second intermediate in the aqueous cleavage of the B-O bond of B(OH)2-OSi(OH)3 (a cluster model of borosilicate glass) by HF2⁻, 3 further explicit waters, etchant at 1 mol/L, associative path; at this point: adduct by ωB97M-V/SMD//B3LYP-D4 -> WBI(B–O_leaving) 0.77, partial charge on the central B from IAO population analysis 0.94 e, leaving-oxygen IAO charge -0.92 e, WBI of the newly formed B–F bond 0.68
first transition state in the aqueous cleavage of the B-O bond of [B(OH)3-OSiH3]⁻ (a cluster model of borosilicate glass) by HF2⁻, 3 further explicit waters, etchant at 1 mol/L, dissociative path; at this point: B-O breaks and H transfer by ωB97M-V/SMD//B3LYP-D4 (remark: continuum solvation is poor at so high a charge) -> WBI(B–O_leaving) 0.36, partial charge on the central B from IAO population analysis 0.87 e, leaving-oxygen IAO charge -0.86 e
second intermediate in the aqueous cleavage of the B-O bond of B(OH)F-OSi(OH)3 (a cluster model of borosilicate glass) by acid hydrolysis with H3O⁺, 3 further explicit waters, etchant at 1 mol/L, associative path; at this point: adduct by ωB97M-V/SMD//B3LYP-D4 -> WBI(B–O_leaving) 0.54, partial charge on the central B from IAO population analysis 0.98 e, leaving-oxygen IAO charge -0.80 e
third transition state in the aqueous cleavage of the B-O bond of B(OH)2-OSi(OH)3 (a cluster model of borosilicate glass) by H2PO4⁻, 3 further explicit waters, etchant at 1 mol/L, associative path; at this point: B-O breaks by ωB97M-V/SMD//B3LYP-D4 -> WBI(B–O_leaving) 0.33, partial charge on the central B from IAO population analysis 0.90 e, leaving-oxygen IAO charge -0.82 e
first transition state in the aqueous cleavage of the B-O bond of [B(OH)3-OSiH3]⁻ (a cluster model of borosilicate glass) by OH⁻, 3 further explicit waters, etchant at 1 mol/L, dissociative path; at this point: B-O breaks by ωB97M-V/SMD//B3LYP-D4 (remark: continuum solvation is poor at so high a charge) -> WBI(B–O_leaving) 0.27, partial charge on the central B from IAO population analysis 0.88 e, leaving-oxygen IAO charge -1.00 e
first intermediate in the aqueous cleavage of the B-O bond of B(OH)2-OSi(OH)3 (a cluster model of borosilicate glass) by H2PO4⁻, 3 further explicit waters, etchant at 1 mol/L, associative path; at this point: adduct by ωB97M-V/SMD//B3LYP-D4 -> WBI(B–O_leaving) 0.79, partial charge on the central B from IAO population analysis 0.87 e, leaving-oxygen IAO charge -0.91 e
aqueous BF2-OSi(OH)3, before any attack on the bond shown by the dash by ωB97M-V/SMD//B3LYP-D4 -> WBI(B–O_leaving) 1.03, partial charge on the central B from IAO population analysis 1.18 e, leaving-oxygen IAO charge -0.87 e, ε_HOMO -11.896 eV, lowest virtual orbital energy εL (possibly a diffuse state) 0.485 eV
the second transition state in the aqueous cleavage of the B-O bond of BF2-OSi(OH)3 (a cluster model of borosilicate glass) by HF with H3O⁺, 3 further explicit waters, etchant at 1 mol/L, its parts already together, associative path; at this point: H transfer by ωB97M-V/SMD//B3LYP-D4 -> WBI(B–O_leaving) 0.67, partial charge on the central B from IAO population analysis 1.08 e, leaving-oxygen IAO charge -0.83 e
TS2 structure on the B–O cleavage pathway of B(OH)2-OB(OH)2 (a molecular model of B2O3) reacting with H3PO4 in water, 3 further explicit waters, etchant at 1 mol/L, associative path; at this point: H transfer by ωB97M-V/SMD//B3LYP-D4 -> WBI(B–O_leaving) 0.57, partial charge on the central B from IAO population analysis 0.89 e, leaving-oxygen IAO charge -0.68 e
third transition state in the aqueous cleavage of the B-O bond of B(OH)2-OSi(OH)3 (a cluster model of borosilicate glass) by water (helped by F⁻), 3 further explicit waters, etchant at 1 mol/L, associative path; at this point: B-O breaks and H transfer by ωB97M-V/SMD//B3LYP-D4 -> WBI(B–O_leaving) 0.49, partial charge on the central B from IAO population analysis 0.88 e, leaving-oxygen IAO charge -0.84 e
second transition state in the aqueous cleavage of the B-O bond of B(OH)2-OPO(OH)2 (a cluster model of borophosphosilicate glass) by water, 3 further explicit waters, in pure water, associative path; at this point: H transfer by ωB97M-V/SMD//B3LYP-D4 -> WBI(B–O_leaving) 0.69, partial charge on the central B from IAO population analysis 0.91 e, leaving-oxygen IAO charge -0.88 e
first intermediate in the aqueous cleavage of the B-O bond of BF2-OSi(OH)3 (a cluster model of borosilicate glass) by HF with H3O⁺, 3 further explicit waters, etchant at 1 mol/L, its parts already together, associative path; at this point: adduct by ωB97M-V/SMD//B3LYP-D4 -> WBI(B–O_leaving) 0.80, partial charge on the central B from IAO population analysis 1.07 e, leaving-oxygen IAO charge -0.92 e